Simulation summary

With HSE06 on r²SCAN geometries, we obtain for an O vacancy holding one H (charge 0; as H on metal; the missing O was bonded to 1 Ga and 3 Zn; nearest metals Ga at 1.6 Å, Zn at 1.8 Å, Zn at 2.2 Å, Zn at 3.7 Å and Zn at 3.8 Å) in underdense amorphous InGaZnO4 of density 4.75 g/cm³ (remark: not checked against measurements; a learned potential made the glass; this form is never the stable one in HSE06) a square root of the second central moment of the full EPR spectrum due to In, Ga and H hyperfine interactions of 74.8 mT, an overall ESR hyperfine broadening from In, Ga and H nuclei (standard deviation σ, single dominant nucleus excluded) of 22.2 mT and a spin-density participation ratio normalised to a cell of about 170 atoms of 0.033.
With HSE06 on r²SCAN geometries, we obtain for an O vacancy holding one H (charge 0; as H on metal; the missing O was bonded to 2 Ga and 1 Zn; nearest metals Ga at 1.8 Å, Zn at 2.0 Å, Ga at 2.2 Å, Ga at 2.6 Å and Ga at 2.8 Å) in amorphous gallium zinc oxide with an atomic Ga:Zn ratio of 5:1 (remark: not checked against measurements; a learned potential made the glass; this form is never the stable one in HSE06) a square root of the second central moment of the full EPR spectrum due to In, Ga and H hyperfine interactions of 81.9 mT, an overall ESR hyperfine broadening from In, Ga and H nuclei (standard deviation σ, single dominant nucleus excluded) of 5.2 mT and a spin-density participation ratio normalised to a cell of about 170 atoms of 0.040.
Calculations on an O vacancy (charge +1; the missing O was bonded to 2 Ga and 2 Zn; nearest metals Ga at 1.8 Å, Ga at 2.0 Å, Zn at 2.5 Å, Zn at 2.5 Å and Zn at 2.8 Å) in amorphous gallium zinc oxide with an atomic Ga:Zn ratio of 2:1 with DFT (r2SCAN) (remark: not checked against measurements; a learned potential made the glass; this form is never the stable one in HSE06) yield a square root of the second central moment of the full EPR spectrum due to In, Ga and H hyperfine interactions of 55.6 mT, an overall ESR hyperfine broadening from In, Ga and H nuclei (standard deviation σ, single dominant nucleus excluded) of 32.9 mT and a spin-density participation ratio normalised to a cell of about 170 atoms of 0.057.
Calculations on an O vacancy (charge +1; the missing O was bonded to 2 Ga and 1 Zn; nearest metals Ga at 1.7 Å, Ga at 1.8 Å, Zn at 2.6 Å, Zn at 3.2 Å and Ga at 3.3 Å) in amorphous mixed oxide of indium, gallium and zinc in the atomic proportions 1:3:6 with HSE06 on r²SCAN geometries (remark: not checked against measurements; a learned potential made the glass; this form is never the stable one in HSE06) yield a square root of the second central moment of the full EPR spectrum due to In, Ga and H hyperfine interactions of 44.7 mT, an overall ESR hyperfine broadening from In, Ga and H nuclei (standard deviation σ, single dominant nucleus excluded) of 29.1 mT and a spin-density participation ratio normalised to a cell of about 150 atoms of 0.050.
Calculations on interstitial H (charge 0; as H on metal; nearest metals Ga at 1.8 Å, Ga at 1.9 Å, Ga at 2.4 Å, Ga at 2.9 Å and Ga at 3.0 Å) in Ga2O3 with an amorphous structure with HSE06 on r²SCAN geometries (remark: not checked against measurements; a learned potential made the glass; the structure isn't a minimum in HSE06; this form is never the stable one in HSE06) yield a square root of the second central moment of the full EPR spectrum due to In, Ga and H hyperfine interactions of 16.3 mT, an overall ESR hyperfine broadening from In, Ga and H nuclei (standard deviation σ, single dominant nucleus excluded) of 6.4 mT and a spin-density participation ratio normalised to a cell of about 180 atoms of 0.028.
With DFT (r2SCAN), we obtain for an O vacancy (charge +1; the missing O was bonded to 3 Ga; nearest metals Ga at 1.9 Å, Ga at 2.3 Å, Zn at 2.8 Å, Ga at 3.0 Å and Zn at 3.4 Å) in amorphous gallium zinc oxide with an atomic Ga:Zn ratio of 1:1 (remark: not checked against measurements; a learned potential made the glass; this form is never the stable one in HSE06) a square root of the second central moment of the full EPR spectrum due to In, Ga and H hyperfine interactions of 112.2 mT, an overall ESR hyperfine broadening from In, Ga and H nuclei (standard deviation σ, single dominant nucleus excluded) of 5.7 mT and a spin-density participation ratio normalised to a cell of about 160 atoms of 0.026.
Calculations on an O vacancy (charge +1; the missing O was bonded to 2 In and 2 Ga; nearest metals Ga at 1.7 Å, In at 2.0 Å, In at 2.4 Å, Ga at 2.5 Å and Ga at 3.4 Å) in amorphous indium gallium oxide with an atomic In:Ga ratio of 1:2 with LAK on r²SCAN geometries (remark: not checked against measurements; a learned potential made the glass; this form is never the stable one in HSE06) yield a square root of the second central moment of the full EPR spectrum due to In, Ga and H hyperfine interactions of 113.9 mT, an overall ESR hyperfine broadening from In, Ga and H nuclei (standard deviation σ, single dominant nucleus excluded) of 45.8 mT and a spin-density participation ratio normalised to a cell of about 180 atoms of 0.049.
Calculations on an O vacancy (charge +1; the missing O was bonded to 4 Zn; nearest metals Zn at 1.8 Å, Zn at 1.9 Å, Zn at 2.4 Å, Zn at 3.0 Å and Zn at 3.1 Å) in amorphous Ga-Zn oxide (Ga:Zn = 1:5) with DFT (r2SCAN) (remark: not checked against measurements; a learned potential made the glass; this form is never the stable one in HSE06) yield a square root of the second central moment of the full EPR spectrum due to In, Ga and H hyperfine interactions of 0.4 mT, an overall ESR hyperfine broadening from In, Ga and H nuclei (standard deviation σ, single dominant nucleus excluded) of 0.4 mT and a spin-density participation ratio normalised to a cell of about 150 atoms of 0.062.
With LAK on r²SCAN geometries, we obtain for an O vacancy (charge +1; the missing O was bonded to 2 Ga and 1 Zn; nearest metals Zn at 1.8 Å, Ga at 1.9 Å, Ga at 2.3 Å, Zn at 2.8 Å and Ga at 3.4 Å) in amorphous Ga-Zn oxide (Ga:Zn = 1:2) (remark: not checked against measurements; a learned potential made the glass; it may ionize in a larger cell; this form is never the stable one in HSE06) a square root of the second central moment of the full EPR spectrum due to In, Ga and H hyperfine interactions of 58.9 mT, an overall ESR hyperfine broadening from In, Ga and H nuclei (standard deviation σ, single dominant nucleus excluded) of 3.3 mT and a spin-density participation ratio normalised to a cell of about 160 atoms of 0.053.
With LAK on r²SCAN geometries, we obtain for an O vacancy (charge +1; the missing O was bonded to 2 Ga and 1 Zn; nearest metals Ga at 1.9 Å, Ga at 1.9 Å, Zn at 2.8 Å, Ga at 3.2 Å and Ga at 3.3 Å) in amorphous In-Ga-Zn oxide (In:Ga:Zn = 1:3:2) (remark: not checked against measurements; a learned potential made the glass; this form is never the stable one in HSE06) a square root of the second central moment of the full EPR spectrum due to In, Ga and H hyperfine interactions of 47.3 mT, an overall ESR hyperfine broadening from In, Ga and H nuclei (standard deviation σ, single dominant nucleus excluded) of 23.9 mT and a spin-density participation ratio normalised to a cell of about 170 atoms of 0.048.
With DFT (r2SCAN), we obtain for an O vacancy holding one H (charge 0; as H on metal; the missing O was bonded to 3 In and 1 Zn; nearest metals Ga at 1.7 Å, In at 1.8 Å, In at 2.3 Å, Zn at 2.9 Å and In at 3.6 Å) in amorphous mixed oxide of indium, gallium and zinc in the atomic proportions 2:1:1 (remark: not checked against measurements; a learned potential made the glass; this form is never the stable one in HSE06) a square root of the second central moment of the full EPR spectrum due to In, Ga and H hyperfine interactions of 110.3 mT, an overall ESR hyperfine broadening from In, Ga and H nuclei (standard deviation σ, single dominant nucleus excluded) of 59.1 mT and a spin-density participation ratio normalised to a cell of about 170 atoms of 0.041.
With HSE06 on r²SCAN geometries, we obtain for an O vacancy holding two H (charge +1; as H2; the missing O was bonded to 1 In, 2 Ga and 1 Zn; nearest metals Ga at 2.1 Å, Ga at 2.3 Å, In at 2.4 Å, Zn at 2.8 Å and Ga at 3.4 Å) in amorphous mixed oxide of indium, gallium and zinc in the atomic proportions 2:3:1 (remark: not checked against measurements; a learned potential made the glass; this form is never the stable one in HSE06) a square root of the second central moment of the full EPR spectrum due to In, Ga and H hyperfine interactions of 112.9 mT, an overall ESR hyperfine broadening from In, Ga and H nuclei (standard deviation σ, single dominant nucleus excluded) of 54.3 mT and a spin-density participation ratio normalised to a cell of about 170 atoms of 0.030.